First-principles data

Q: What does r2SCAN give for LiNi₂CuB₂ in P6₂22, no. 180?
A: The density is 5.98 g/cm^3, the E_compound − E_competing phases is -4 meV per atom, the cohesive energy is 4.81 eV atom⁻¹ and the total density of states (TDOS) at EF is 0.18 per eV per atom.

Task: estimate the PBE result for Np3Ru4In5 in P4/mmm.
Answer: density 11.35 g/cm^3, E_compound − E_competing phases 101 meV per atom, cohesive energy 4.51 eV atom⁻¹ and total density of states (TDOS) at EF 1.07 per eV per atom

Q: What does r²SCAN+rVV10 give for Rb₃BiBr₆ in P2₁/c, no. 14?
A: The density is 4.08 g/cm^3, the E_compound − E_competing phases is 23 meV per atom and the cohesive energy is 2.94 eV atom⁻¹.
In the lab, Rb3BiBr6 (phase not stated) shows a density of 4.19 g/cm³ (single crystal).

Task: estimate the PBE result for hcp rhenium in P6₃/mmc, no. 194.
Answer: density 20.68 g/cm^3, E_compound − E_competing phases 0 meV per atom, cohesive energy 7.84 eV atom⁻¹ and total density of states (TDOS) at EF 0.78 per eV per atom
In the lab, it shows a density of 21 g/cm³ (hcp, 293 K) and a cohesive energy of 8.07 eV per atom (heat of sublimation at 298 K).

Q: What does r2SCAN give for FePd₂Be₃ in P4/mmm, no. 123?
A: The density is 7.68 g/cm^3, the cohesive energy is 4.42 eV atom⁻¹ and the total density of states (TDOS) at EF is 0.316 per eV per atom.

Q: What does r²SCAN+rVV10 give for pyrite-type lead dioxide in Pa3̄, no. 205?
A: The density is 10.38 g/cm^3, the E_compound − E_competing phases is 22 meV per atom, the cohesive energy is 3.94 eV atom⁻¹ and the total density of states (TDOS) at EF is 0.04 per eV per atom.
In experiments on PbO2 (P42/mnm), the cohesive energy is 3.34 eV per atom (heats of formation). In experiments on PbO2 (tetragonal, P42/mnm), the density is 9375 kg/m³ (293 K).

Q: What does r²SCAN+U give for BaMn₃O₄ in P2₁, no. 4?
A: The density is 4.81 g/cm^3.

Q: What does r²SCAN+U give for K2NiF4-type potassium tetrafluoromanganate(II)?
A: The density is 3.02 g/cm^3 and the E_compound − E_competing phases is 1 meV per atom.
Experiment gives it a density of 3 g/cm³ (K2NiF4 type, pycnometry).

Task: estimate the r2SCAN result for LiGdAu2P2 in P-3m1.
Answer: density 9.30 g/cm^3, cohesive energy 4.02 eV atom⁻¹ and total density of states (TDOS) at EF 0.07 per eV per atom

Task: estimate the r2SCAN result for MgBe₄O₅ in P2₁, no. 4.
Answer: density 3.05 g/cm^3 and cohesive energy 6.03 eV atom⁻¹

Q: What does PBE give for Si₇C in I4̄2m, no. 121?
A: The density is 2.49 g/cm^3 and the cohesive energy is 4.87 eV atom⁻¹.

Q: What does r2SCAN give for LiB in P6/mmm?
A: The density is 1.18 g/cm^3, the cohesive energy is 4.07 eV atom⁻¹ and the total density of states (TDOS) at EF is 0.19 per eV per atom.

Q: What does r²SCAN+rVV10 give for RaCa₂Bi₂ in Pnma, no. 62?
A: The density is 5.76 g/cm^3, the E_compound − E_competing phases is 69 meV per atom and the cohesive energy is 3.26 eV atom⁻¹.

Task: estimate the r²SCAN+rVV10 result for NbSiS₂Br₆ in P1̄, no. 2.
Answer: density 3.64 g/cm^3, E_compound − E_competing phases 10 meV per atom and cohesive energy 3.60 eV atom⁻¹

Q: What does r2SCAN give for YFe2P2 in I4/mmm?
A: The density is 6.27 g/cm^3, the E_compound − E_competing phases is 53 meV per atom, the cohesive energy is 4.94 eV atom⁻¹ and the total density of states (TDOS) at EF is 0.36 per eV per atom.

Task: estimate the PBE result for Zr₂GeSi in P2₁/m, no. 11.
Answer: density 6.40 g/cm^3, E_compound − E_competing phases 0 meV per atom, cohesive energy 6.05 eV atom⁻¹ and total density of states (TDOS) at EF 0.22 per eV per atom

Task: estimate the r2SCAN result for SrZnAl₂Si in I4mm, no. 107.
Answer: density 3.90 g/cm^3, cohesive energy 3.37 eV atom⁻¹ and total density of states (TDOS) at EF 0.27 per eV per atom

Q: What does PBE give for GdAl2 in P6/mmm?
A: The density is 5.44 g/cm^3, the E_compound − E_competing phases is 43 meV per atom, the cohesive energy is 4.00 eV atom⁻¹ and the total density of states (TDOS) at EF is 0.42 per eV per atom.
Experimentally, GdAl2 (Fd-3m) has a density of 5.689 g/cm³ (X-ray density).

Task: estimate the r²SCAN+U result for CoRe₂O₈ in P3̄m1, no. 164.
Answer: density 5.18 g/cm^3 and E_compound − E_competing phases -104 meV per atom
When CoRe2O8 (phase not stated) is measured, the density is 5.33 g/cm³.

Q: What does r2SCAN give for PrAu₄Bi in F4̄3m, no. 216?
A: The density is 14.42 g/cm^3, the E_compound − E_competing phases is 51 meV per atom and the total density of states (TDOS) at EF is 0.19 per eV per atom.

Task: estimate the PBE result for CsLi₅Se₃ in P4/nmm, no. 129.
Answer: density 3.38 g/cm^3, E_compound − E_competing phases 16 meV per atom and cohesive energy 3.07 eV atom⁻¹

Q: What does r2SCAN give for potassium tetrachromate (K₂Cr₄O₁₃) in C2, no. 5?
A: The density is 2.45 g/cm^3, the E_compound − E_competing phases is 44 meV per atom and the cohesive energy is 4.61 eV atom⁻¹.
As measured, K2Cr4O13 (Pc) has a density of 2.66 g/cm³ (X-ray density, X-ray diffraction).

Q: What does r2SCAN give for TiMn₂Ni₄Al in P4/mmm, no. 123?
A: The density is 7.03 g/cm^3, the cohesive energy is 4.56 eV atom⁻¹ and the total density of states (TDOS) at EF is 0.583 per eV per atom.

Task: estimate the r2SCAN result for SrMnSbAs in Pnma.
Answer: density 5.45 g/cm^3, cohesive energy 3.49 eV atom⁻¹ and total density of states (TDOS) at EF 0.021 per eV per atom

Task: estimate the r2SCAN result for BaNi₂As₄ in I4/mmm, no. 139.
Answer: density 6.24 g/cm^3, E_compound − E_competing phases 60 meV per atom, cohesive energy 3.80 eV atom⁻¹ and total density of states (TDOS) at EF 0.39 per eV per atom

Q: What does r²SCAN+D4 give for lithium triborate (LiB₃O₅) in P1, no. 1?
A: The density is 2.76 g/cm^3 and the E_compound − E_competing phases is 71 meV per atom.
Measurements on LiB3O5 (Pna21) find a density of 2.474 g/cm³ (single crystal).

Q: What does r2SCAN give for ScRu₄Si₃ in Im3̄m, no. 229?
A: The density is 8.46 g/cm^3, the cohesive energy is 6.15 eV atom⁻¹ and the total density of states (TDOS) at EF is 0.19 per eV per atom.

Q: What does r²SCAN+U give for Ni₂Mo₃O₈ in P6₃mc, no. 186?
A: The density is 6.23 g/cm^3 and the E_compound − E_competing phases is 127 meV per atom.

Q: What does PBE give for Ti₃Ta₂Al₁₂Si₃ in I4̄m2, no. 119 (non-spin-polarized)?
A: The density is 4.94 g/cm^3, the cohesive energy is 4.70 eV atom⁻¹ and the total density of states (TDOS) at EF is 0.28 per eV per atom.

Task: estimate the r2SCAN result for Co2ZnAl4 in C2/m.
Answer: density 5.00 g/cm^3, E_compound − E_competing phases 46 meV per atom, cohesive energy 3.94 eV atom⁻¹ and total density of states (TDOS) at EF 0.31 per eV per atom

Task: estimate the r²SCAN+U result for palmierite-type barium orthovanadate.
Answer: density 5.16 g/cm^3 and E_compound − E_competing phases -140 meV per atom
In experiments on it, the density is 5.14 g/cm³ (hexagonal, 298 K).

Task: estimate the PBE result for magnesium stannide (Mg₂Sn) in I4/mmm, no. 139.
Answer: density 3.87 g/cm^3, cohesive energy 2.12 eV atom⁻¹ and total density of states (TDOS) at EF 0.50 per eV per atom
Measurements on Mg2Sn (antifluorite, Fm-3m) find a density of 3.57 g/cm³.